Q: What does DFT-PBEsol give for AuScO (space group P4/nmm)?
A: The shear modulus (Hill average) is 34.19 GPa, the Young's modulus (Hill average) is 92.78 GPa, the elastic constant C11 is 153.1 GPa, the elastic constant C12 is 106.2 GPa, the elastic constant C13 is 81.96 GPa and the elastic constant C33 is 134.2 GPa.

Task: estimate the PET-OMAD-S (machine-learned potential) result for GaZn3N4 (space group P-43m).
Answer: shear modulus (Hill average) 37.92 GPa, Young's modulus (Hill average) 104.9 GPa, highest zone-centre vibration of the computed cell 606.1 cm⁻¹, energy of mixing from ZnN and GaN in the F-43m structure 18.36 meV/atom, Poisson's ratio (Hill average) 0.383 and longitudinal speed of sound in a polycrystal 5.869 km/s

Q: What does Stillinger-Weber (force field) give for ordered Cd0.2Hg0.8Se (space group I-4)?
A: The shear modulus (Hill average) is 20.95 GPa, the Young's modulus (Hill average) is 55.41 GPa, the elastic constant C11 is 76.51 GPa, the elastic constant C12 is 38.11 GPa, the elastic constant C13 is 41.33 GPa and the elastic constant C33 is 73.31 GPa.

Q: What does PET-MAD-S 1.6+D3(BJ) (machine-learned potential) give for PoTe3Cl4 (space group Cm)?
A: The shear modulus (Hill average) is 10.99 GPa, the Young's modulus (Hill average) is 27.42 GPa, the highest zone-centre vibration of the computed cell is 304.1 cm⁻¹ and the Poisson's ratio (Hill average) is 0.247.

Task: estimate the PET-OMAD-S (machine-learned potential) result for HfPtSi (space group Pnma).
Answer: shear modulus (Hill average) 93.21 GPa, Young's modulus (Hill average) 239.8 GPa, Poisson's ratio (Hill average) 0.287, longitudinal speed of sound in a polycrystal 4.704 km/s, transverse speed of sound in a polycrystal 2.572 km/s and elastic Debye temperature 340.4 K

Q: What does PET-OMat-S (machine-learned potential) give for Sr2AgLi2NaS4 (space group Cm)?
A: The shear modulus (Hill average) is 22.88 GPa, the Young's modulus (Hill average) is 58.27 GPa, the highest zone-centre vibration of the computed cell is 320.1 cm⁻¹, the energy of mixing from NaLi3Sr2S4 and NaAg3Sr2S4 in the Cm structure is 0.331 meV/atom, the Poisson's ratio (Hill average) is 0.273 and the longitudinal speed of sound in a polycrystal is 4.700 km/s.

Task: estimate the DFT-PBEsol result for ordered In0.2Ga0.8N (space group Imm2).
Answer: shear modulus (Hill average) 91.95 GPa, Young's modulus (Hill average) 234.6 GPa, Poisson's ratio (Hill average) 0.276, Vickers hardness (empirical estimate) 13.88 GPa and longitudinal speed of sound in a polycrystal 6.832 km/s

Task: estimate the PET-OMAD-S (machine-learned potential) result for ordered K0.5Rb0.5Au (space group P4/mmm).
Answer: shear modulus (Hill average) 9.21 GPa, Young's modulus (Hill average) 23.23 GPa, elastic constant C11 23.66 GPa, elastic constant C12 11.77 GPa, elastic constant C13 11.00 GPa and elastic constant C33 32.20 GPa

Q: What does PET-OMat-S (machine-learned potential) give for V4CrNi (space group P4/mmm)?
A: The shear modulus (Hill average) is 46.81 GPa, the Young's modulus (Hill average) is 129.6 GPa, the elastic constant C11 is 263.6 GPa, the elastic constant C12 is 160.2 GPa, the elastic constant C13 is 145.3 GPa and the elastic constant C33 is 251.7 GPa.

Q: What does PET-OMAD-S (machine-learned potential) give for Pd4LaSrAs4 (space group Cmmm)?
A: The shear modulus (Hill average) is 36.64 GPa, the Young's modulus (Hill average) is 97.66 GPa, the highest zone-centre vibration of the computed cell is 236.2 cm⁻¹, the energy of mixing from SrPd2As2 and LaPd2As2 in the I4/mmm structure is 1.781 meV/atom, the Poisson's ratio (Hill average) is 0.333 and the longitudinal speed of sound in a polycrystal is 4.216 km/s.

Q: What does PET-OMat-S (machine-learned potential) give for ZrPdTe4 (space group P-3m1)?
A: The shear modulus (Hill average) is 14.03 GPa, the Young's modulus (Hill average) is 36.42 GPa, the elastic constant C11 is 75.69 GPa, the elastic constant C12 is 28.24 GPa, the elastic constant C13 is 18.49 GPa and the elastic constant C33 is 27.91 GPa.

Task: estimate the PET-OMat-S (machine-learned potential) result for TiSiC2 (space group P3m1).
Answer: shear modulus (Hill average) 80.84 GPa, Young's modulus (Hill average) 210.7 GPa, elastic constant C11 326.9 GPa, elastic constant C12 108.7 GPa, elastic constant C13 126.6 GPa and elastic constant C33 238.4 GPa

Task: estimate the rVV10 result for Sn2Sc2Se5 (space group P-3m1).
Answer: shear modulus (Hill average) 18.37 GPa, Young's modulus (Hill average) 47.74 GPa, elastic constant C11 78.01 GPa, elastic constant C12 27.11 GPa, elastic constant C13 23.69 GPa and elastic constant C33 56.39 GPa

Task: estimate the SevenNet-0 (machine-learned potential) result for TaSe2F (space group Imma).
Answer: shear modulus (Hill average) 31.91 GPa, Young's modulus (Hill average) 81.69 GPa, Poisson's ratio (Hill average) 0.280, longitudinal speed of sound in a polycrystal 4.299 km/s, transverse speed of sound in a polycrystal 2.376 km/s and elastic Debye temperature 265.1 K

Q: What does PET-MAD-S 1.6+D3(BJ) (machine-learned potential) give for ordered BeCl1.5I0.5 (space group Cm)?
A: The shear modulus (Hill average) is 6.23 GPa, the Young's modulus (Hill average) is 15.77 GPa and the Poisson's ratio (Hill average) is 0.266.

Q: What does SevenNet-l3i5 (machine-learned potential) give for PbBi2CdO6 (space group R3)?
A: The shear modulus (Hill average) is 24.05 GPa, the Young's modulus (Hill average) is 65.77 GPa, the elastic constant C11 is 144.1 GPa, the elastic constant C12 is 100.7 GPa, the elastic constant C13 is 52.90 GPa and the elastic constant C33 is 90.35 GPa.